Simulation summary

- ZnO(0001) (wurtzite, hydroxylated, 5.6 bridging OH/nm²), surface Zn atom (bonded to 3 O, and to C and Zn of the adsorbate; 1.2 Å below the adsorbate-free surface's top heavy atom) beside intact adsorbed ZnEt2, coverage = 0.92/nm2: r²SCAN ΔSCF on r²SCAN+rVV10 geometries (remark: its lab check passed, but had no case like this; the slab has an unscreened polarization field; the slab's own field lowers the top's lines by roughly 0.2 eV against the substrate's; at best metastable, as a reacted form is lower; a bond of the surface opens) Zn 2p3/2 chemical shift referenced to the substrate's own Zn 2p3/2 line 0.68 eV, initial-state contribution to the substrate-referenced zinc 2p3/2 binding-energy shift 0.79 eV
- TS2 for H3O⁺-promoted hydrolytic cleavage of the Si–O bond of Si(OSiH3)F2–OSiH3, a cluster model of SiO2, in water, 4 further explicit waters, etchant at 1 mol/L, associative path; at this point: 2 H transfers: B3LYP-D4/C-PCM length of the Si–O bond to the leaving group 1.812 angstrom, imaginary-mode frequency νi (magnitude) 428 1/cm
- aqueous [CuF2(H2O)4]⁺, octahedral, triplet: ωB97M-V/SMD//B3LYP-D4 with no outer waters copper–fluorine Wiberg bond order (WBO) 0.36, WBI_min(Cu–OH2) 0.17, highest Wiberg bond index (WBI) between Cu and a coordinated water molecule 0.23
- 4H-silicon carbide (space group P63mc, no. 186), substitutional Nb impurity at the Si site (Nb_Si), 4H polytype, charge 0, spin 1/2, on the quasi-cubic site of Si, about C1 symmetry, nucleus: Si with 4 C at 1.85 to 1.89 Å, 3.11 Å from the atom with the most spin: r²SCAN on HSE06 geometries (remark: not fully relaxed; the isotropic part lacks core polarization) isotropic HFCC of ²⁹Si -51.8 MHz, ²⁹Si anisotropic hyperfine parameter b (with A∥ = a + 2b) -2.10 MHz
- α-cristobalite SiO2(101) slab with 4.9 single Si–OH groups per square nanometer of surface, reaction La-O-H* + SiH3(NiPr2) → La-O-SiH3* + HNiPr2 (next cycle's ligand exchange; following O-H* + LaCp3 → O-La(C5H5)2* + CpH and then O-La(C5H5)2* + H2O → O-La(C5H5)(OH)* + CpH and then O-La(C5H5)(OH)* + H2O → O-La(OH)2* + CpH; the grafted La is bonded to two O and two OH of the surface), 1.63 nm² surface cell: rev-vdW-DF2//r²SCAN+rVV10 (remark: r2SCAN+rVV10 missed its lab check on barriers; the reference surface relaxed to a lower form; the saddle may be that of another motion; the starting fragment isn't quite the equation's) activation barrier from an intermediate 0.11 eV, ETS relative to the separated reactants -1.01 eV, back-reaction barrier from the surface-bound products 0.19 eV, overall energy barrier including desorption (largest rise from any state to a subsequent one) 0.70 eV
- In3AlAs4 (space group P-43m), Ru on Al's site, an ordered alloy: DD-RSH-CAM (remark: spin-orbit coupling matters here, and is left out; less sure for a partly filled d or f shell; a charge may not be stable) acceptor ionization energy (-1/0) 1.04 eV, transition level ε(-1/0) measured down from the CBM 0.11 eV
- *NH3 → *NH2 + *H on CH3*-precovered Ru(0001), 6.9 CH3* nm⁻², 1.02 nm² surface supercell: rev-vdW-DF2 (remark: this method missed its lab check on clean surfaces' barriers) transition-state energy relative to the adsorbed reactant 1.16 eV, reverse barrier height, Eb,rev, from products at infinite separation on the surface 0.95 eV, apparent activation barrier, referenced to the gas-phase reactant 0.35 eV, transition-state destabilization relative to the clean surface, both energies referenced to the gas (positive = less stable) 0.33 eV
- lone H ad-atom on Pd(111): transition-state theory on r²SCAN+rVV10 with PBEsol's prefactor (remark: this method missed its lab check on barriers; the slab's magnetism may be an artefact) single-path hopping rate in the most favourable direction at 25 °C 3e+10 s⁻¹, single-path hopping rate in the most favourable direction at 100 °C 1e+11 s⁻¹, single-path hopping rate in the most favourable direction at 250 °C 4.4e+11 s⁻¹
- dissociation of adsorbed CH3CH2OH into adsorbed CH2CH2OH and H on Rh(111) at an EtCp precoverage of 1.9 nm⁻², 1.57 nm² surface supercell: harmonic transition-state theory on r²SCAN+rVV10//rev-vdW-DF2 (remark: the same calculation in rev-vdW-DF2 missed its lab check on clean surfaces' barriers; the slab's lower magnetic state isn't used) log10 k_fwd (s⁻¹) at 200 °C 5.9, log10 k_fwd (s⁻¹) at 300 °C 6.9, log10 k_fwd (s⁻¹) at 400 °C 7.6, log10 of the backward rate constant in site⁻¹ s⁻¹ at 300 °C and unit coverages 6.1
- gaseous Te(OMe)2, name: dimethoxotellurium: G0W0@ωB97X-D3(BJ)//ωB97X-D3(BJ) (remark: not checked against measurements) BE of occupied level 8 (levels counted from the highest, degeneracies grouped) 16.2 eV, BE of occupied level 9 (levels counted from the highest, degeneracies grouped) 19.5 eV, BE of occupied level 10 (levels counted from the highest, degeneracies grouped) 22.3 eV, BE of occupied level 11 (levels counted from the highest, degeneracies grouped) 22.6 eV, BE of occupied level 12 (levels counted from the highest, degeneracies grouped) 30.8 eV
- α-Ga2O3 (space group R-3c), interstitial Ni, charge +2, 2 unpaired electrons, no free-carrier scattering, averaged over directions: r²SCAN + T-matrix and Boltzmann transport (remark: this method missed its lab check on dopants that give free carriers; the defect's scattering is probably a little low; leaves out scattering by the defect's spin or reorientation) n_defect for a 10% reduction in κL at 300 K 4.6e+19 per cm³, n_defect for a 50% reduction in κL at 300 K 7.9e+20 per cm³
- the aqueous cleavage of the Si-H bond of SiH(OH)2-H by HF, 3 further explicit waters, etchant at 1 mol/L, an alternative to the lowest path found, associative path: LC-ωPBE-D3(BJ)/SMD//B3LYP-D4 (remark: this method missed its lab check; a structure keeps a stray imaginary mode) largest free energy barrier at 25 °C measured from the reactants or any preceding minimum 74.6 kJ mol⁻¹
- m-zirconium dioxide, substitutional Se impurity at the O site (Se_O), charge -1, spin 1/2, on the O site with 3 Zr at a mean 2.09 Å, about C1 symmetry, nucleus: Zr with 7 O at 2.04 to 2.34 Å and 1 Se at 3.42 Å, 4.03 Å from the atom with the most spin: HSE06 net spin within the atom's Voronoi cell 0.026 electrons, s contribution to the site's PAW-sphere spin magnetisation 0.002 electrons, d-orbital spin population in the atom's PAW sphere 0.019 electrons
- gallium nitride, substitutional Ca impurity at the Ga site neighboring a substitutional Al impurity at the Ga site (Ca_Ga–Al_Ga), charge 0, spin 1/2, about C1 symmetry, nucleus: N with 4 Ga at 1.92 to 1.96 Å, 2.89 Å from the atom with the most spin: HSE06 ¹⁴N isotropic hyperfine coupling constant 3.97 MHz, ¹⁴N anisotropic hyperfine constant b (A∥ = a + 2b) 3.43 MHz, ¹⁴N NQCC 0.26 MHz, nuclear quadrupole coupling asymmetry η 0.42, net spin within the atom's Voronoi cell 0.060 electrons, s contribution to the site's PAW-sphere spin magnetisation 0.002 electrons
- β-Si3N4(0001) with 6.0 NH2 and 6.0 NH per nm², C atom (in a molecule with no bond to the surface; bonded to 3 H and N; one of 10 alike) of intact adsorbed Ta(NMe2)5, coverage 0.67 per nm²: HSE06 ΔSCF on r²SCAN+rVV10 geometries (remark: not checked against measurements) ΔEb C 1s relative to C bonded to 3 H and N in PDMAT vapor -0.72 eV
- polar orthorhombic (Pca21) Hf0.5Zr0.5O2 with Sr on 3.12% of the cation sites and Ta on 6.25% of the cation sites, stress-free, one quasi-random Zr15Hf14Ta2SrO64 cell, lowest unconstrained path found for polarization reversal in 32 formula units: r2SCAN (remark: not checked against measurements) energy barrier to polarisation reversal, ΔEb 44.4 meV per formula unit